Simulation summary

When Cu3AgF7 in P-1, no. 2 is calculated with DFT-r2SCAN, the average frequency weighted by the Ag partial VDOS is 88 cm^-1, the average frequency weighted by the Cu partial VDOS is 195 cm^-1 and the average frequency weighted by the F partial VDOS is 283 cm^-1.
We ran DFT-r2SCAN on Hf4C3 in R-3m and found that its average frequency weighted by the Hf partial VDOS is 149 cm^-1 and its average frequency weighted by the C partial VDOS is 565 cm^-1.
When ordered Hg0.5Zn0.5O in Pna21, no. 33 is calculated with DFT-r2SCAN, the average frequency weighted by the Hg partial VDOS is 91 cm^-1, the average frequency weighted by the Zn partial VDOS is 184 cm^-1 and the average frequency weighted by the O partial VDOS is 399 cm^-1.
We ran r2SCAN+rVV10 on TlV3O6(SeO3)2 in P63 and found that its average frequency weighted by the Tl partial VDOS is 32 cm^-1, its average frequency weighted by the V partial VDOS is 365 cm^-1, its average frequency weighted by the Se partial VDOS is 262 cm^-1 and its average frequency weighted by the O partial VDOS is 450 cm^-1.
When RuZnO4 in P2/c, no. 13 is calculated with DFT-r2SCAN, the average frequency weighted by the Zn partial VDOS is 165 cm^-1, the average frequency weighted by the Ru partial VDOS is 262 cm^-1 and the average frequency weighted by the O partial VDOS is 436 cm^-1.
When Mg2BaS3 in Immm, no. 71 is calculated with DFT-r2SCAN, the average frequency weighted by the Ba partial VDOS is 76 cm^-1, the average frequency weighted by the Mg partial VDOS is 243 cm^-1 and the average frequency weighted by the S partial VDOS is 213 cm^-1.
We ran DFT-r2SCAN on Sc4SeS5 in C2/m and found that its average frequency weighted by the Sc partial VDOS is 204 cm^-1, its average frequency weighted by the Se partial VDOS is 150 cm^-1 and its average frequency weighted by the S partial VDOS is 230 cm^-1.
When ordered Hf0.875Ti0.125O2 in P1, no. 1 is calculated with DFT-r2SCAN, the average frequency weighted by the Hf partial VDOS is 163 cm^-1, the average frequency weighted by the Ti partial VDOS is 290 cm^-1 and the average frequency weighted by the O partial VDOS is 465 cm^-1.